DFT results

Formula, Case, Functional, Remark, Result
the gas-phase reaction Al(iPr-amd)I2 → Al(iPr-amd)I + I, "iPr-amd: N,N'-diisopropylacetamidinate", PBE0-D3(BJ), not checked against measurements, reaction enthalpy at 298 K 358.5 kJ/mol; reaction entropy at 298 K and 1 bar 141 J/(mol K)
gas-phase reaction NH3 → NH2 + H, -, r2SCAN-D4//PBE0-D3(BJ), not checked against measurements, reaction enthalpy at 298 K 430.3 kJ/mol
gas-phase abstraction from MoOCl₄ by SiH₃ to form MoOCl₃ and SiH₃Cl, -, ωB97M-V//ωB97X-D3(BJ), this method missed its lab check on transition metals' reaction enthalpies, reaction enthalpy at 298 K -282.9 kJ/mol; Gibbs energy of reaction at 100 °C and 1 bar -293.8 kJ/mol; Gibbs energy of reaction at 200 °C and 1 bar -296.2 kJ/mol; Gibbs energy of reaction at 300 °C and 1 bar -298.5 kJ/mol; Gibbs energy of reaction at 400 °C and 1 bar -300.6 kJ/mol
the gas-phase reaction cyclo[C(CH3)(SiI3)CHCHCHCH] → cyclo[C(CH2)CHCHCHCH] + SiHI3, -, ωB97M(2)//PBE0-D3(BJ), not checked against measurements, reaction enthalpy at 298 K 145.4 kJ/mol
the gas-phase protolysis SiCl(CH3)3 + HCOOH → Si(CH3)3(OCHO) + HCl, -, PW6B95-D3(BJ)//ωB97X-D3(BJ), -, reaction enthalpy at 298 K 6.5 kJ/mol
gas-phase reaction Rh(EtCp)(cod) → Rh(cod) + EtCp, "cod: 1,5-cyclooctadiene", ωB97M(2)//PBE0-D3(BJ), not checked against measurements; far from the other functionals, reaction enthalpy at 298 K 435.2 kJ/mol
the gas-phase reaction InH2(NHMe) → InH3 + HN=CH2, -, ωB97M(2)//PBE0-D3(BJ), not checked against measurements, reaction enthalpy at 298 K 127.9 kJ/mol
gas-phase reaction cyclo[CH(CH2CH3)CH2CH2CH2CH2CH2] → cyclo[CH2CH2CH2CH2CH2CH] + C2H5, -, PBE0-D3(BJ), -, reaction enthalpy at 298 K 347.0 kJ/mol; reaction entropy at 298 K and 1 bar 204 J/(mol K)
gas-phase reaction POF3 → PF3 + O, -, r2SCAN+rVV10//PBE0-D3(BJ), not checked against measurements, reaction enthalpy at 298 K 564.2 kJ/mol
gas-phase reaction WCl4 → WCl3 + Cl, -, ωB97M-V//PBE0-D3(BJ), -, reaction enthalpy at 298 K 363.6 kJ/mol
gas-phase reaction Ir(hfac)(CO)2 → Ir(CF3)(CO)2 + CF3C(O)CHCO, hfac: hexafluoroacetylacetonate, r2SCAN-D4//PBE0-D3(BJ), not checked against measurements, reaction enthalpy at 298 K 282.4 kJ/mol
gas-phase reaction In(iBu)Cl2 → InHCl2 + Me2C=CH2, -, CCSD(T)//PBE0-D3(BJ), not checked against measurements, reaction enthalpy at 298 K 105.3 kJ/mol
gas-phase abstraction from WO₂Cl₂ by CH₃ to form WO₂Cl and CH₃Cl, -, PW6B95-D3(BJ)//ωB97X-D3(BJ), the same calculation in ωB97M-V missed its lab check on transition metals' reaction enthalpies; strong spin-orbit coupling is left out, reaction enthalpy at 298 K 90.8 kJ/mol
gas-phase reaction CH3NH2 → CH2NH2 + H, -, ωB97M(2)//PBE0-D3(BJ), not checked against measurements, reaction enthalpy at 298 K 387.5 kJ/mol
gas-phase reaction InMe2Cl + NH3 → InMe2(NH2) + HCl, -, PBE0-D3(BJ), not checked against measurements, reaction enthalpy at 298 K 121.5 kJ/mol; reaction entropy at 298 K and 1 bar 4 J/(mol K)
the gas-phase reaction CH2NH → CH2N + H, -, optB88-vdW//PBE0-D3(BJ), -, reaction enthalpy at 298 K 360.0 kJ/mol
gas-phase reaction SiH2I2 → SiI2 + H2, -, ωB97M-V//PBE0-D3(BJ), -, reaction enthalpy at 298 K 135.5 kJ/mol; Gibbs energy of reaction at 298 K and 1 bar 98 kJ/mol; Gibbs energy of reaction at 500 K and 1 bar 72 kJ/mol; Gibbs energy of reaction at 700 K and 1 bar 46 kJ/mol
the gas-phase reaction ZrMe4 + H2S → ZrMe3(SH) + CH4, -, ωB97M-V//PBE0-D3(BJ), not checked against measurements, reaction enthalpy at 298 K -140.8 kJ/mol; Gibbs energy of reaction at 298 K and 1 bar -144 kJ/mol; Gibbs energy of reaction at 500 K and 1 bar -145 kJ/mol; Gibbs energy of reaction at 700 K and 1 bar -146 kJ/mol
the gas-phase reaction CH3Br → CH3 + Br, -, PBE0-D3(BJ), -, reaction enthalpy at 298 K 289.2 kJ/mol; reaction entropy at 298 K and 1 bar 124 J/(mol K)
the gas-phase reaction Mo(acac)3 → Mo(acac)2(CH3) + CH3C(O)CHCO, acac: acetylacetonate, r2SCAN-D4//PBE0-D3(BJ), not checked against measurements, reaction enthalpy at 298 K 311.3 kJ/mol
the gas-phase reaction WH2Cp2 → WCp2 + H2, -, PBE0-D3(BJ), not checked against measurements, reaction enthalpy at 298 K 177.4 kJ/mol; reaction entropy at 298 K and 1 bar 160 J/(mol K)
gas-phase reaction SiH3(NiPr2) + H2O → SiH3(OH) + HNiPr2, -, PBE0-D3(BJ), not checked against measurements, reaction enthalpy at 298 K -41.0 kJ/mol; reaction entropy at 298 K and 1 bar 23 J/(mol K)
gas-phase reaction O3 → O2 + O, -, ωB97M-V//PBE0-D3(BJ), "not checked against measurements; unsure, as CCSD(T) disagrees; spin-contaminated", reaction enthalpy at 298 K 71.4 kJ/mol
metathesis reaction PtCl₂(CO)₂ + Zn(C₂H₅)₂ → Pt(C₂H₅)Cl(CO)₂ + Zn(C₂H₅)Cl in the gas phase, -, PBE0-D3(BJ)//ωB97X-D3(BJ), not checked against measurements, reaction enthalpy at 298 K -108.9 kJ/mol